First-principles data

When a Nb atom occupying a B lattice site in c-BAs is calculated with r²SCAN, the niobium Bader net charge at a total defect charge of +2 is 1.32 e, the niobium Bader net charge at a total defect charge of +1 is 1.24 e, the niobium Bader net charge at a total defect charge of -1 is 1.07 e and the niobium Bader net charge at a total defect charge of -2 is 1.00 e.